Cu (copper) [Fm-3m], Cd on a lattice site (Cd_Cu) by PBEsol on r²SCAN geometries (remark: not checked against measurements) -> solution energy of Cd relative to bulk Cd 0.53 eV
4H-SiC [P63mc], interstitial Mo, 4H polytype, charge +2, spin 1, about Cs symmetry, nucleus: Si with 4 C at 1.86 to 1.88 Å, 3.97 Å from the atom with the most spin by HSE06 (remark: the ground state is unsure; the isotropic part lacks core polarization) -> smallest-magnitude principal value of the ²⁹Si hyperfine tensor 6.03 MHz, intermediate-magnitude principal value of the ²⁹Si hyperfine tensor 6.22 MHz, largest-magnitude principal component of A(²⁹Si) 6.76 MHz
mercury-doped InAs (F-43m) with a dopant concentration of 2.8×10²⁰ atoms/cm³ (1.56% of the indium replaced), non-SOC calculation, ordered array of charge-neutral dopants, undoped r2SCAN+rVV10 cell parameters by r2SCAN (remark: not checked against measurements) -> energy shift of the top of the valence band on doping, with the cores of the host atoms lined up 0.066 eV, retained spectral weight at the valence band maximum (VBM) 93 %, Hg contribution to the valence band maximum 2.6 %, doping-induced conduction band edge shift (aligned at the host cores) 0.018 eV, CBM spectral weight 100 %, Hg character of the CBM 0.6 %
COOH adsorbate on Ru(10-15) predosed with 0.6 p-cymene per square nanometre, 1.69 nm² cell, cymene: p-cymene by r²SCAN+rVV10//rev-vdW-DF2 (remark: the same calculation in rev-vdW-DF2 missed its lab check on clean surfaces; the search may have missed a lower arrangement of the layer) -> formation energy referenced to gas-phase H2O, CH4 and H2 0.80 eV
MgAl2O4 spinel [Fd-3m], Ce on Al's site, with the pure elements as reservoirs by r²SCAN with HSE06 band edges (remark: not converged with the cell's size; not checked against measurements) -> formation energy with the Fermi level at midgap 2.21 eV, favored charge state for the Fermi level at the gap center 1 e
bare tetragonal SrTiO3(001), TiO2-ended, ordered monolayer of the carboxylic acid C9H18O2 (R-COOH → RCOO* + H*, R = octyl, H* on a surface anion) by r²SCAN+rVV10 on rev-vdW-DF2 geometries (remark: not checked against measurements; a small difference, which magnifies errors) -> reaction energy per additional molecule as coverage goes from 3.30 to 4.95 nm⁻² (negative if favourable) -1.7 eV
solid Fe(C14H15)(C5Me5) (C14H15 has SMILES Cc1c2c(c(C)[c-]3cccc13)CCC2), molecular solid, P-1, 2 f.u. per primitive cell by rev-vdW-DF2 -> mean Fe-C bond length 2.045 Å, closest approach of carbon and hydrogen atoms in different molecules 2.57 Å, min. intermol. H-H dist. 2.12 Å, min. intermol. C-C dist. 3.40 Å
Ir (iridium) [Fm-3m], randomly placed F atoms on Ir sites, 5.8 for every 100 atomic sites of the perfect crystal by PBEsol (remark: many defects may have changed form on relaxing) -> typical spacing from one fluorine atom to the closest other fluorine atom 3.10 Å, typical nearest-neighbor distance from F to Ir 2.23 Å, typical spacing from one iridium atom to the closest other iridium atom 2.66 Å